Computed values

Task: estimate the r2SCAN+rVV10 result for tetragonal ZnAgCu2 (space group No. 123).
Answer: density of states within about 0.2 eV of the Fermi level 0.274 states/eV per atom

Q: What does LDA (VWN) give for tetragonal CuAuPd4 (space group No. 123)?
A: The density of states within about 0.2 eV of the Fermi level is 1.371 states/eV per atom.

Task: estimate the GGA-PBEsol result for V5Ni (space group Cmmm) (at 4.5 GPa).
Answer: density of states within about 0.2 eV of the Fermi level 1.179 states/eV per atom

Task: estimate the DFT-LDA result for tetragonal CuAg2Mo2 (space group No. 107) (+1.6% uniaxial strain along [001]).
Answer: density of states within about 0.2 eV of the Fermi level 0.713 states/eV per atom

Q: What does r²SCAN give for tetragonal Pd2Fe2Cr (space group No. 139) (at 3 GPa) (remark: doubtful)?
A: The density of states within about 0.2 eV of the Fermi level is 0.614 states/eV per atom, the spin polarisation near the Fermi level is -37.42 % and the largest spin moment on one atom is 3.155 μB.

Task: estimate the HSE result for tetragonal LiCa2SrN (space group No. 123) (on the lattice of SrCa2AgN).
Answer: density of states within about 0.2 eV of the Fermi level 0.533 states/eV per atom

Task: estimate the HSE result for Ta5Cr (space group C2/m) (+1% uniaxial strain along [001]).
Answer: density of states within about 0.2 eV of the Fermi level 0.835 states/eV per atom, energy relative to the unstrained cell 0.895 meV/atom and uniaxial stress, positive in tension 1.838 GPa

Task: estimate the r²SCAN result for tetragonal Ni2RuGe3 (space group No. 123).
Answer: density of states within about 0.2 eV of the Fermi level 0.293 states/eV per atom

Task: estimate the BEEF-vdW result for tetragonal ordered Ti0.8Zr0.2 (space group No. 87).
Answer: density of states within about 0.2 eV of the Fermi level 1.548 states/eV per atom

Task: estimate the r²SCAN result for monoclinic Cd2Ca3As4 (space group No. 12) (on the lattice of Ca3Cd2P4).
Answer: density of states within about 0.2 eV of the Fermi level 0.101 states/eV per atom

Q: What does HSEsol give for 3C-Ag?
A: The density of states within about 0.2 eV of the Fermi level is 0.233 states/eV per atom and the mean Fermi velocity is 16.21 10⁵ m/s.

Task: estimate the r2SCAN+D3(BJ)-ATM result for ZrTe2S (space group P21/m).
Answer: density of states within about 0.2 eV of the Fermi level 0.152 states/eV per atom

Task: estimate the HISS result for RhPb2 (space group I4/mcm) (on the lattice of RhSn2).
Answer: density of states within about 0.2 eV of the Fermi level 0.318 states/eV per atom

Q: What does r²SCAN give for tetragonal Ag4Rh (space group No. 87) (+1.2% uniaxial strain along [001])?
A: The density of states within about 0.2 eV of the Fermi level is 0.415 states/eV per atom, the energy relative to the unstrained cell is 0.489 meV/atom and the uniaxial stress, positive in tension is 0.820 GPa.

Q: What does HSE give for SrScSb (space group P4/nmm)?
A: The density of states within about 0.2 eV of the Fermi level is 0.550 states/eV per atom.

Task: estimate the GGA-PBEsol result for NiCu2Al (space group P4/mmm).
Answer: density of states within about 0.2 eV of the Fermi level 0.466 states/eV per atom, mean Fermi velocity 5.541 10⁵ m/s, shear modulus (Hill average) 66.35 GPa, Young's modulus (Hill average) 176.2 GPa, elastic constant C11 212.8 GPa and elastic constant C12 162.3 GPa